Simulation summary

* Sr2YGeS5 (Cmc21): r2SCAN field gradient Vzz (Y) 4.02 ×10²¹ V/m², field gradient's asymmetry (Y) 0.49, field gradient Vzz (Ge) -9.04 ×10²¹ V/m², field gradient's asymmetry (Ge) 0.76, quadrupole coupling size (Ge) 42.8 MHz, highest NQR line (Ge) 6.79 MHz
* BaSr2CaIn4 (R-3m): r2SCAN mean Bader basin volume (Ba) 29.6 Å³, mean Bader basin volume (Sr) 21.9 Å³, mean Bader basin volume (Ca) 17.0 Å³, mean Bader basin volume (In) 44.4 Å³
* Zr3Cu2Al4 (C2/m): r2SCAN elastic constant (C44) 96.3 GPa, elastic constant (C55) 56.0 GPa, elastic constant (C66) 91.7 GPa, elastic constant (C15) -8.0 GPa, elastic constant (C25) 10.0 GPa, elastic constant (C35) -25.4 GPa
* BaY2Te4 (Cmcm): r²SCAN+rVV10 field gradient Vzz (Ba) 7.21 ×10²¹ V/m², field gradient's asymmetry (Ba) 0.20, quadrupole coupling size (Ba) 41.2 MHz, highest NQR line (Ba) 20.7 MHz, field gradient Vzz (Y) -4.48 ×10²¹ V/m², field gradient's asymmetry (Y) 0.24
* Cs5TaO4F2 (Amm2): r2SCAN r2SCAN gap without the coupling 4.25 eV
* WO(P2O7) (P2_1/c): r2SCAN mean Bader basin volume (W) 9.0 Å³, mean Bader basin volume (P) 2.9 Å³, mean Bader basin volume (O) 16.3 Å³
* LiSrGe2 (Pnma): r2SCAN quadrupole coupling size (Sr) 17.8 MHz, highest NQR line (Sr) 2.97 MHz
* Sr2Pd4Bi3Sb (P-4m2): r²SCAN+rVV10 density 9.08 g/cm³
* La4Ni3Sb8 (I-42m): r²SCAN+rVV10 resistivity times mean free path along worst axis 112 ×10⁻¹⁶ Ω m²
* C15H10BrClO3S (P-1): r²SCAN+rVV10 shifted to the HSE06 gap onset of direct absorption at 1 per μm 4.05 eV, theoretical onset above band gap 0.05 eV, onset of direct absorption at 10 per μm 4.32 eV, direct absorption at 589 nm 0.00 per μm, efficiency of an ideal solar cell 0.5 μm thick by direct absorption 0.0 %
* CoPt5Zn4 (P4/mmm): r2SCAN states at Fermi level with spin-orbit coupling 0.32 per eV per atom, cohesive energy with spin-orbit coupling 4.12 eV/atom
* Gd3NiPdAgIn3 (P-6): r2SCAN plasma frequency 3.39 eV, rms Fermi velocity 3.74 ×10⁵ m/s, resistivity times mean free path 18.4 ×10⁻¹⁶ Ω m², lowest plasma frequency 2.73 eV, highest plasma frequency 4.42 eV, resistivity times mean free path along best axis 10.8 ×10⁻¹⁶ Ω m²
* Li5VO4 (P-1): HSE06 sizes of the largest moments within atomic spheres (V) 1.53 μB
* FeOsZn (P4/nmm): r2SCAN shear modulus 100 GPa, Young's modulus 251 GPa, Poisson ratio 0.25, density 12.8 g/cm³, hydrostatic bulk modulus 166 GPa, universal anisotropy index 0.65
* CsHSeO4 (P2_1/c): r²SCAN shifted to the HSE06 gap refractive index at long wavelengths 1.60, electronic permittivity 2.57, refractive index at 589 nm 1.62, birefringence at long wavelengths 0.040, birefringence at 589 nm 0.041, Abbe number 58
* BaCaCdBr6 (P-31c): r²SCAN+rVV10 electron mass (in the ab plane) 0.53 m_e, electron mass (along c) 0.67 m_e
* Zr2RuPdBi2 (I-42d), ruthenium-99 Mössbauer spectra: r2SCAN isomer shift against Ru metal (Ru) -0.39 mm/s, quadrupole coupling (Ru) 0.04 mm/s, field gradient Vzz (Ru) 0.57 ×10²¹ V/m², field gradient's asymmetry (Ru) 0.00
* La2Au3Zn4Ga (P-4m2): r2SCAN quadrupole coupling size (Ga) 30.9 MHz, highest NQR line (Ga) 15.5 MHz
* CaIn3 (P63/mmc): r2SCAN field gradient Vzz (Ca) 0.45 ×10²¹ V/m², field gradient's asymmetry (Ca) 0.00, quadrupole coupling size (Ca) 0.448 MHz, highest NQR line (Ca) 0.096 MHz, field gradient Vzz (In) 4.03 ×10²¹ V/m², field gradient's asymmetry (In) 0.25
* Y5Rh2Pd (I4/mcm): r2SCAN nearest neighbours (Y–Rh) 2.85 Å, nearest neighbours (Y–Pd) 3.18 Å
* Mg4SiS6 (Cc): r²SCAN with spin–orbit coupling valence spin splitting 0.00 meV, conduction spin splitting 0.00 meV
* YZnAsS (R-3m): r2SCAN nearest neighbours (Zn–As) 2.56 Å, nearest neighbours (Y–S) 2.63 Å
* In2Sn7 (P-31m): r2SCAN resistivity times mean free path along worst axis 9.65 ×10⁻¹⁶ Ω m²
* KLiZn2O3 (P42/mnm): r2SCAN hole mass (in the ab plane) 3.6 m_e, hole mass (along c) 4.5 m_e